According to G0W0@r2SCAN, zinc-blende BePo in F$\bar{4}$3m has a computed G0W0 band gap of 2.67 eV.
At the G0W0@r2SCAN level, Ba$_{2}$SbH in P4/nmm shows a computed G0W0 band gap of 1.50 eV.